Calculated properties

At the transition-state theory on optB88-vdW//r²SCAN+rVV10 level, the reaction [C2H2N3]H* + MoCl5 → [C2H2N3]MoCl4* + HCl at a full inhibitor layer of 1,2,4-triazole (bound by triazole + OH* → C2H2N3* + H2O; 2.7 per nm²), less one molecule per cell, on non-crystalline Al2O3 with 7.2 surface OH groups per square nanometer (surface cell area 1.11 nm², p = 10 Pa) (remark: not checked against measurements; an unconfirmed saddle; one patch of a glass that a learned potential made; the slab has a lower form; with estimated vibrations) shows a log10 of the net rate per site in s⁻¹, ignoring competing reactions (250 °C) of -15.8, a log10 of the net rate per site in s⁻¹, ignoring competing reactions (400 °C) of -9.9 and a log10 of the net rate per site in s⁻¹, ignoring competing reactions (550 °C) of -8.2.
According to RPBE//PBE0-D3(BJ), the gas-phase reaction CuO → Cu + O (remark: not checked against measurements) has a reaction enthalpy at 298 K of 311.7 kJ/mol.
At the LAK + Landauer transport level, the Σ9 (111)/(-1-15) asymmetrical [1-10] tilt grain boundary in fcc rhodium (remark: the same calculation in r2SCAN missed its lab check) shows a specific resistance of 0.334 fΩ m², a mean electron reflection probability (incident from the (111) grain) of 41.7 %, a mean electron reflection probability (incident from the (-1-15) grain) of 45.4 % and a Landauer conductance per area of 1.305 ×10¹⁵ S/m².
According to scalar-relativistic MP2, an isolated pair of neutral Mg and S atoms (lowest electronic state found, relative to the separate atoms) (remark: not checked against measurements) has an interaction energy (0.9 Å apart) of 72.61 eV, an interaction energy (1 Å apart) of 49.26 eV, an interaction energy (1.1 Å apart) of 34.10 eV, an interaction energy (1.2 Å apart) of 23.50 eV, an interaction energy (1.3 Å apart) of 15.66 eV and an interaction energy (1.4 Å apart) of 9.780 eV.
According to PBE0-D3(BJ)//ωB97X-D3(BJ), the gas-phase dissociative ionization e⁻ + HfMeCl2 → HfMeCl + Cl⁺ + 2 e⁻ (remark: not checked against measurements) has a thermochemical threshold energy at 0 K of 18.30 eV.
According to RPBE on r²SCAN geometries, vacancy-assisted Cu migration in NiAl (nickel monoaluminide) [Pm-3m, cubic] (substitutional on the Al site, paired with V_Al) (remark: the same calculation in r2SCAN missed its lab check) has an activation energy of diffusion at a fixed vacancy concentration of 1.97 eV.
At the LAK on r²SCAN geometries level, an O atom (bonded to 3 In and 1 Zn at 2.07 to 2.24 Å) in amorphous indium zinc oxide with an atomic In:Zn ratio of 1:3 (quenched structure 1, no defects) (remark: such values missed their lab check; a learned potential made the glass) shows a quadrupole coupling C_Q of ¹⁷O of 4.05 MHz.
According to B2GP-PLYP-D3(BJ)//ωB97X-D3(BJ), the gas-phase ion-pair formation e⁻ + Rh(C5Me5)(C2H4) → Rh(C5Me5)⁻ + C2H4⁺ + e⁻ (remark: not checked against measurements) has a thermochemical threshold energy at 0 K of 12.13 eV.
At the r²SCAN+rVV10 level, the reaction Si-O + H2O → Si-OH + H-O of one molecule with one Si-O bond in Hf2Si2O5N2 in the amorphous state (at one 1.64 Å bond picked for a low transition state, with the attacked Si bonded to 3 O and 1 N, and the leaving O to 1 Si and 2 Hf at angles of 90° and 138° to the bond, at the transition state) (remark: a learned potential made the glass; other bonds change too; the attacked bond doesn't fully break) shows a Bader charge of the attacked Si of 3.18 e, a Bader charge of the leaving O of -1.50 e, a Bader charge of the molecule's O of -1.32 e and a Bader charge of the transferred H of 0.66 e.
According to HSE06-D3(BJ)//r²SCAN+rVV10, the reaction TiCl2* + F* + HCl(g) → TiCl3* + HF(g) at a top Ti atom (originally bonded to 4 O and 2 F) on anatase TiO2(101) fluorinated to 10.3 F per nm² (surface area of 1.16 nm² per cell) (remark: not checked against measurements; a state may be metastable) has a reaction energy of the ligand's uptake of 1.54 eV.
At the rev-vdW-DF2 level, substitutional Al at the Si site 0.7 Å below the Si/Ti-terminated TiSi(210) surface (axes b < c < a) shows a height of Al above the clean surface's top atoms of -0.53 Å, a displacement of Al from the lattice site of 0.14 Å, a distance from Al to the nearest Si of 2.42 Å, a distance from Al to the nearest Ti of 2.57 Å, a Bader charge of Al of 0.16 e and a largest displacement of a host atom of 0.09 Å.
According to LAK on r²SCAN geometries, an In atom (neighbours O at 2.10, 2.12, 2.13, 2.19 and 2.21 Å; nearest metal Zn at 2.97 Å; 4.06 Å from the defect) at an O vacancy (charge +1; the missing O was bonded to 1 In, 1 Ga and 2 Zn; nearest metals Ga at 1.9 Å, In at 2.0 Å, Zn at 2.0 Å, Zn at 2.8 Å and Zn at 2.9 Å) in amorphous In-Ga-Zn oxide (In:Ga:Zn = 5:1:6) (remark: not checked against measurements; a learned potential made the glass; it may ionize in a larger cell; the isotropic part lacks core polarization; this form is never the stable one in HSE06) has an isotropic ¹¹⁵In hyperfine coupling of 77.0 MHz, a principal ¹¹⁵In hyperfine value (smallest in size) of 75.0 MHz, a principal ¹¹⁵In hyperfine value (middle in size) of 75.0 MHz and a principal ¹¹⁵In hyperfine value (largest in size) of 80.0 MHz.
According to HSE06 on r²SCAN+rVV10 geometries, B3 (zinc blende) GaN substitutionally doped with 2.08 cation% Be and 2.08 anion% O (zero stress, one Ga47BeN47O special quasirandom structure (SQS)) (remark: this method missed its lab check) has a calculated band gap (counting any defect levels) of 3.1 eV.
At the DFT-HSE06 level, As on N's site next to B on Ga's site in wurtzite GaN [P63mc] (in its lowest form at each charge) (remark: not checked against measurements) shows a lowest principal value of the elastic dipole (positive if it expands the crystal) (charge +2, Fermi level at the valence band top) of 2.2 eV, a middle principal value of the elastic dipole (positive if it expands the crystal) (charge +2, Fermi level at the valence band top) of 9.1 eV and a highest principal value of the elastic dipole (positive if it expands the crystal) (charge +2, Fermi level at the valence band top) of 19.1 eV.
According to r²SCAN with HSE06 band edges, Cu on Mg's site in MgO [Fm-3m] (in the growth that favours it most, with chemical potentials relative to the elements of -0.47 eV for Cu and -4.85 eV for Mg) (remark: not checked against measurements) has a formation energy with Fermi level at valence band top (charge +1) of -1.34 eV, a formation energy with Fermi level at valence band top (charge 0) of 0.57 eV, a formation energy with Fermi level at valence band top (charge -1) of 4.44 eV and a formation energy with Fermi level in mid gap of 0.57 eV.
At the B3LYP-D4/C-PCM level, the second intermediate in the aqueous cleavage of the Si-N bond of Si(NH2)3-NHSi(NH2)3 (a cluster model of silicon nitride) by F⁻ (3 further explicit waters, etchant at 1 mol/L, associative path; at this point: adduct) shows a Si-N distance (bond to the leaving group) of 2.038 Å, a Si-F distance (new bond) of 1.736 Å and an angle between the new bond and the bond to the leaving group of 179 degrees.
According to RPBE, a gallium dangling bond back-bonded to three nitrogen atoms near the interface of SiO2 on polar GaN faces (0.7 Å into the GaN from interface 1, the Ga face, (0001), of GaN against SiO2, total charge 0, reaction: Ga-H + H′2 → Ga-H′ + HH′) (remark: one path at one site in one model; an end point may not be fully relaxed; more than one step, with one saddle converged; the path dips below its end; not checked against measurements) has a reverse barrier of 1.16 eV.
According to r²SCAN+rVV10, the reaction Sc (adatom) + In (top layer) → Sc (top layer) + In (adatom) (incorporation of an adatom) on clean (10-10)-oriented InN surface (A = 1.61 nm² per surface cell) has a Bader charge of the Sc atom (as an adatom) of 1.55 e and a Bader charge of the Sc atom (in the top layer) of 1.86 e.
According to ωB97M-V/SMD//B3LYP-D4 with no outer waters, [Pd(C3H2O4)(H2O)2] in aqueous solution (square planar, singlet, ligand bound by 2 carboxyl O; ligand, in any protonation state: malonate) has an intrinsic atomic orbital charge on Pd of 1.01 e, an intrinsic atomic orbital charge on the malonate ligand of -1.37 e, a mean intrinsic atomic orbital charge per water ligand of 0.18 e and an intrinsic atomic orbital charge on the most positive H of 0.448 e.
According to PBE0-D3(BJ)/SMD//B3LYP-D4 with 12 explicit outer waters, the aqueous equilibrium [Bi(H2O)8]³⁺ + CH2N5⁻ ⇌ [Bi(CH3N5)(OH)(H2O)4]²⁺ + 3 H2O (ligand, in any protonation state: 5-aminotetrazolate) (remark: the same calculation in ωB97M-V/SMD missed its lab check; the method's mean absolute error on like measurements is 2.2 log units) has a log10 of the binding constant at 25 °C of 4.6.
At the scalar-relativistic PBE0 level, a free pair of neutral fluorine and chromium atoms (lowest-lying state found, measured from the free-atom dissociation limit) (remark: not checked against measurements) shows an interaction energy (0.125 Å apart) of 10605.9 eV, an interaction energy (0.15 Å apart) of 7708.6 eV, an interaction energy (0.2 Å apart) of 4406.0 eV, an interaction energy (0.25 Å apart) of 2731.4 eV, an interaction energy (0.3 Å apart) of 1815.9 eV and an interaction energy (0.35 Å apart) of 1274.3 eV.
According to harmonic transition-state theory on r²SCAN+rVV10//rev-vdW-DF2, MoO2Br2(a) → MoO2Br(a) + Br(a) on the Mo(110) surface with a preadsorbed zinc density of 14.3 atoms/nm² (in-plane cell area 1.12 nm²) (remark: the same calculation in rev-vdW-DF2 missed its lab check on clean surfaces' barriers; the barrier may be far too high, as the path may not begin at the reactant's lowest pose; DFT didn't follow the whole path; may be too fast, as any rise to the separated fragments isn't counted) has a log10 of the forward rate constant in s⁻¹ (200 °C) of 7.7, a log10 of the forward rate constant in s⁻¹ (300 °C) of 8.6, a log10 of the forward rate constant in s⁻¹ (400 °C) of 9.2 and a log10 of the reaction probability per collision from the gas (300 °C) of 0.0.
According to RPBE on rescaled rev-vdW-DF2 geometries, Ni(100) (FM state) with C on one Ni site 1.7 Å deep (off-site relaxation of C) (remark: the same calculation in rev-vdW-DF2 missed its lab check on pure metals) has a substitution energy (C taken from gaseous CH4 minus 2 H2, Ni returned to ferromagnetic solid Ni) of 2.16 eV and a segregation energy (from the like site 5.2 Å deep, negative if this site is favored) of -1.17 eV.
At the unimolecular rate theory on CCSD(T)//PBE0-D3(BJ) level, gaseous CH3C(CH3)O (partial pressure 10 Pa in 100 Pa of N2) (remark: the same calculation in ωB97M-V missed its lab check on main-group rates; faster routes may be missing) shows a log10 of an upper bound on the total one-step unimolecular decomposition rate in s⁻¹ (100 °C) of -29.9, a log10 of an upper bound on the total one-step unimolecular decomposition rate in s⁻¹ (200 °C) of -19.6, a log10 of an upper bound on the total one-step unimolecular decomposition rate in s⁻¹ (300 °C) of -12.9, a log10 of an upper bound on the total one-step unimolecular decomposition rate in s⁻¹ (400 °C) of -8.3 and a temperature at which an upper bound on the total one-step unimolecular decomposition rate reaches 0.01 s⁻¹ of 630 °C.